DFT results

When Sn on Ga's site with added F near the interface of amorphous HfO2 on amorphous InGaZnO4 (6.2 Å into the amorphous InGaZnO4 from interface 1) is calculated with HSE06 hybrid DFT (remark: one site in one model), the M_tot (spin) for charge state 0 is 0.00 Bohr magnetons.
We ran HSE06 hybrid DFT on interstitial H near the HfO2/In-terminated InAs(001) interface (1.3 Å into the InAs from interface 1, the upper cation-terminated (001) face of InAs against HfO2, bonded to 1 O at charge +1, bonded to 1 O at charge -1) (remark: one site in one model; its depth differs with its charge) and found that its M_tot (spin) for charge state +1 is 0.00 Bohr magnetons, its shortest bond length of the H atom, to O, charge state +1 is 0.961 Å and its IAO-based partial atomic charge on H at total charge +1 is 0.38 e.
When Si on C's site near the interface of SiO2 on 4H-SiC(1-100) (1.0 Å into the 4H-SiC from interface 2, at a site bonded to 4 Si) is calculated with HSE06 hybrid DFT (remark: one site in one model), the M_tot (spin) for charge state +1 is 1 Bohr magnetons, the nearest-neighbour distance of the Si atom (Si–Si), q = +1 is 2.180 Å, the IAO-based partial atomic charge on Si at total charge +1 is -0.20 e and the maximum Hirshfeld spin moment on a single atom (Si), charge state +1 is 0.24 Bohr magnetons.
When a Ga vacancy near the SiO2 interface on both polar faces of Al0.25Ga0.75N (3.2 Å into the Al0.25Ga0.75N from interface 1, the metal face, (0001), of Al0.25Ga0.75N against SiO2, site bonded to 4 N) is calculated with HSE06 hybrid DFT (remark: one site in one model), the M_tot (spin) for charge state -1 is 2 Bohr magnetons, the smallest N-N interatomic distance across the vacant site (charge state -1) is 3.50 Å and the maximum Hirshfeld spin moment on a single atom (N), charge state -1 is 0.79 Bohr magnetons.
When the Mn adatom defect in free-standing monolayer WS2 (2H phase) is calculated with HSE06 hybrid DFT (remark: such sites, shapes and spins missed their lab check), the spin magnetic moment per supercell, charge state +2 is 5 Bohr magnetons, the d_NN(Mn–S), q = +2 is 2.40 Å, the out-of-plane height of Mn above the monolayer's outer atomic plane in the +2 charge state is 1.50 Å, the Bader partial charge on the Mn atom, cell charge +2 is 1.29 e, the spin magnetic moment per supercell, charge state +1 is 6 Bohr magnetons and the d_NN(Mn–S), q = +1 is 2.64 Å.
We ran HSE06 hybrid DFT on O_i near the amorphous SiO2/amorphous InGaZnO4 interface, model 2 (d = 1.1 Å from interface 2 into a-SiO2, first shell: 1 In / 1 O (charge +1), 3 In (charge -2)) (remark: one site in one model; the defect moves or rebonds away from this site) and found that its M_tot (spin) for charge state -1 is 1 Bohr magnetons, its shortest bond length of the O atom, to In, charge state -1 is 2.099 Å, its IAO-based partial atomic charge on O at total charge -1 is -0.45 e and its maximum Hirshfeld spin moment on a single atom (O), charge state -1 is 0.86 Bohr magnetons.
When one F atom on free-standing monolayer 1H-WS2 with one S vacancy in the upper face (where it lands from above) is calculated with RPBE-D3(0) on r2SCAN+rVV10 geometries, the total magnetization is 1 Bohr magnetons.
When a Si vacancy near the interface of a HfO2/SiO2 stack on Si(001) (in Si, 7.2 Å from interface 1 (upper Si(001) face in contact with SiO2), site coordinated by 4 Si) is calculated with HSE06 hybrid DFT (remark: one site in one model), the M_tot (spin) for charge state +1 is 1 Bohr magnetons, the smallest Si-Si interatomic distance across the vacant site (charge state +1) is 3.53 Å and the maximum Hirshfeld spin moment on a single atom (Si), charge state +1 is 0.46 Bohr magnetons.
When a (V_N + 2H) defect near the interface of Al2O3 with the GaN(0001) substrate (4.1 Å from the Al2O3/Ga-face GaN(0001) interface (interface 1), on the GaN side) is calculated with HSE06 hybrid DFT (remark: one site in one model), the M_tot (spin) for charge state +1 is 0.00 Bohr magnetons.
We ran HSE06 hybrid DFT on oxygen vacancy near the a-La2O3/a-SiO2 interface (distance to interface 1 = 1.6 Å, in a-SiO2, Si coordination number 2) (remark: one site in one model) and found that its M_tot (spin) for charge state 0 is 0.00 Bohr magnetons and its smallest Si-Si interatomic distance across the vacant site (charge state 0) is 2.44 Å.
When an O vacancy with added SH near the interface of amorphous Al2O3 on amorphous InGaZnO4 (0.2 Å into the amorphous InGaZnO4 from interface 1) is calculated with HSE06 hybrid DFT (remark: one site in one model; the passivant doesn't stay bonded at the defect), the M_tot (spin) for charge state +5 is 0.00 Bohr magnetons.
When substitutional Si on the Ga site near the interface of Si3N4 on the polar faces of Al0.25Ga0.75N (3.9-Å depth in Al0.25Ga0.75N relative to interface 2, (000-1) (N-polar) Al0.25Ga0.75N face adjoining Si3N4, bonded to 4 N atoms) is calculated with HSE06 hybrid DFT (remark: one site in one model), the M_tot (spin) for charge state +1 is 0.00 Bohr magnetons, the shortest bond length of the Si atom, to N, charge state +1 is 1.783 Å and the IAO-based partial atomic charge on Si at total charge +1 is 1.44 e.
We ran HSE06 hybrid DFT on the H interstitial near the amorphous Al2O3/bixbyite In2O3(001) interface (2.1 Å from interface 1 in a-Al2O3, bonded to 1 O for q = +1 and to 1 Al for q = -1) (remark: one site in one model) and found that its M_tot (spin) for charge state +1 is 0.00 Bohr magnetons, its shortest bond length of the H atom, to O, charge state +1 is 0.964 Å and its IAO-based partial atomic charge on H at total charge +1 is 0.38 e.
When N on O's site near the interface of amorphous HfO2 on amorphous In3GaZn2O8 (0.5 Å into the amorphous In3GaZn2O8 from interface 1, at a site bonded to 1 Ga + 1 Hf + 1 Zn) is calculated with HSE06 hybrid DFT (remark: one site in one model), the M_tot (spin) for charge state 0 is 1 Bohr magnetons, the shortest bond length of the N atom, to Ga, charge state 0 is 1.865 Å, the IAO-based partial atomic charge on N at total charge 0 is -0.86 e and the maximum Hirshfeld spin moment on a single atom (N), charge state 0 is 0.77 Bohr magnetons.
When a Ga dangling bond (backed by three N) after O addition, near the interface of SiO2 on the polar faces of GaN (0.7 Å from the SiO2/Ga-face GaN(0001) interface (interface 1), on the GaN side) is calculated with HSE06 hybrid DFT (remark: one site in one model; the passivant also bonds to other atoms), the M_tot (spin) for charge state 0 is 1 Bohr magnetons, the shortest bond length of the O atom, to Ga, charge state 0 is 1.984 Å, the IAO-based partial atomic charge on O at total charge 0 is -0.41 e and the maximum Hirshfeld spin moment on a single atom (O), charge state 0 is 0.80 Bohr magnetons.
We ran RPBE-D3(0) on r2SCAN+rVV10 geometries on one H2O molecule on free-standing graphene with a trivacancy (split apart and chemisorbed) (remark: bonds of the sheet break open; one such state, which may not be the lowest; the spin state depends on the k-mesh) and found that its total magnetization is 0.01 Bohr magnetons.
When a Si dangling bond (backed by three Si, a centre of the Pb family) with N in place of the Si near the interface of SiO2 on Si(110) (d_int = 0.8 Å (in Si, from interface #2)) is calculated with HSE06 hybrid DFT (remark: one site in one model), the M_tot (spin) for charge state 0 is 0.00 Bohr magnetons, the shortest bond length of the N atom, to Si, charge state 0 is 1.813 Å and the IAO-based partial atomic charge on N at total charge 0 is -1.01 e.
We ran HSE06 hybrid DFT on a complex of hydrogen with silicon-site phosphorus close to where Si4O5N2 meets (001)-oriented Si (d_int = 7.7 Å (in Si, from interface #1)) (remark: one site in one model; its depth differs with its charge) and found that its M_tot (spin) for charge state +2 is 0.00 Bohr magnetons.
We ran HSE06 hybrid DFT on a Ge dangling bond (backed by two Si and one Ge) with N in place of the Ge near the interface of SiO2 on relaxed Si0.25Ge0.75(001) (0.9 Å into the Si0.25Ge0.75 from interface 1) (remark: one site in one model) and found that its M_tot (spin) for charge state 0 is 0.00 Bohr magnetons, its shortest bond length of the N atom, to Si, charge state 0 is 1.765 Å and its IAO-based partial atomic charge on N at total charge 0 is -0.97 e.
We ran RPBE-D3(0) on r2SCAN+rVV10 geometries on one O2 molecule on free-standing monolayer 1H-MoS2 with a vacancy of one Mo and three of its S neighbours (cut from the upper face) (in its physisorption well on the upper side) (remark: the defect has reconstructed, with an atom moved to another site; the molecule can also react with the sheet) and found that its total magnetization is 2 Bohr magnetons.
When interstitial H near the interface of Hf0.5Zr0.5O2/SiO2 on Si(001) (0.7 Å into the amorphous SiO2 film, measured from interface 1 (top (001) surface of Si in contact with SiO2), bonds to Si: 2 at charge +1, 1 at charge -1) is calculated with HSE06 hybrid DFT (remark: one site in one model; its rebonding leaves an atom further out short of a bond), the M_tot (spin) for charge state 0 is 1 Bohr magnetons, the shortest bond length of the H atom, to Si, charge state 0 is 1.482 Å, the IAO-based partial atomic charge on H at total charge 0 is -0.18 e and the maximum Hirshfeld spin moment on a single atom (Si), charge state 0 is 0.51 Bohr magnetons.
We ran HSE06 hybrid DFT on a (V_N + 2F) defect near the interface of Al2O3 with the Al0.25Ga0.75N(0001) substrate (1.5 Å from the Al2O3/Ga-face Al0.25Ga0.75N(0001) interface (interface 1), on the Al0.25Ga0.75N side) (remark: one site in one model; the defect moves or rebonds away from this site) and found that its M_tot (spin) for charge state +2 is 1 Bohr magnetons and its maximum Hirshfeld spin moment on a single atom (H), charge state +2 is 0.52 Bohr magnetons.
We ran HSE06 hybrid DFT on carbon interstitial close to the amorphous Al2O3/amorphous InGaZn4O7 interface (5.7 Å into the amorphous InGaZn4O7 from interface 2, bonded to 3 O at charge +4, bonded to 1 In + 2 O at charge +2) (remark: one site in one model) and found that its M_tot (spin) for charge state +2 is 0.00 Bohr magnetons, its shortest bond length of the C atom, to O, charge state +2 is 1.273 Å and its IAO-based partial atomic charge on C at total charge +2 is 0.28 e.
When V_O with 2 added F near the m-HfO2(001)/a-SiO2 interface (0.7 Å from interface 1 in m-HfO2) is calculated with HSE06 hybrid DFT (remark: one site in one model), the M_tot (spin) for charge state +2 is 0.00 Bohr magnetons.